Computed values

[DD-PBE0 on HSE06 geometries] alpha-quartz O₂Si, defect pair of tin at the silicon position and carbon at the oxygen position, charge -1, spin 1/2, about C1 symmetry, nucleus: O with 1 Si at 1.58 Å and 1 Sn at 1.96 Å, 3.31 Å from the atom with the most spin: ¹⁷O A_iso = -9.05 MHz, ¹⁷O anisotropic hfi parameter (A∥ − a)/2 = -1.91 MHz, nuclear quadrupole coupling constant of ¹⁷O = -4.87 MHz, net spin within the atom's Voronoi cell = 0.012 electrons
[r2SCAN on HSE06 geometries] m-HfO₂, vacant oxygen site, charge -1, spin 1/2, on the O site with 4 Hf at a mean 2.20 Å, about C1 symmetry, nucleus: O with 4 Hf at 2.12 to 2.24 Å, 3.91 Å from the atom with the most spin (remark: in a test radical the isotropic part was over 25% off the all-electron value): ¹⁷O A_iso = -7.76 MHz, ¹⁷O anisotropic hfi parameter (A∥ − a)/2 = -3.99 MHz
[r2SCAN on HSE06 geometries] rutile GeO₂, oxygen–germanium divacancy, charge -1, spin 1/2, about Cs symmetry, nucleus: O with 2 Ge at 1.90 to 1.91 Å, with the most spin (remark: in a test radical the isotropic part was over 25% off the all-electron value): ¹⁷O A_iso = -93.1 MHz, ¹⁷O anisotropic hfi parameter (A∥ − a)/2 = -118 MHz
[DD-PBE0 on HSE06 geometries] α-Al₂O₃ in R3̄c, phosphorus at the aluminum position, charge -1, spin 1/2, about C3 symmetry, nucleus: O with 4 Al at 1.87 to 1.98 Å, 2.9 Å from the atom with the most spin, mean of 3 alike: ¹⁷O A_iso = -14.5 MHz, ¹⁷O anisotropic hfi parameter (A∥ − a)/2 = -3.14 MHz, nuclear quadrupole coupling constant of ¹⁷O = 2.30 MHz, net spin within the atom's Voronoi cell = 0.028 electrons
[PBEsol on HSE06 geometries] HfO₄Si in I4₁/amd, nitrogen at the oxygen position, charge 0, spin 1/2, about Cs symmetry, nucleus: O with 1 Si at 1.63 Å and 2 Hf at 2.11 to 2.26 Å, 3.04 Å from the atom with the most spin, mean of 2 alike: ¹⁷O A_iso = -1.28 MHz, ¹⁷O anisotropic hfi parameter (A∥ − a)/2 = -2.01 MHz, nuclear quadrupole coupling constant of ¹⁷O = -2.47 MHz, net spin within the atom's Voronoi cell = 0.012 electrons
[r2SCAN on HSE06 geometries] InGaZnO4 in P2/m, Au on Ga's site, Ga and Zn ordered in rows, charge +1, spin 1/2, about Cs symmetry, nucleus: O with 1 Ga at 1.85 Å, 1 Au at 1.99 Å and 1 Zn at 2.04 Å, 3.42 Å from the atom with the most spin, mean of 2 alike (remark: in a test radical the isotropic part was over 25% off the all-electron value): ¹⁷O A_iso = -7.31 MHz, ¹⁷O anisotropic hfi parameter (A∥ − a)/2 = -10.1 MHz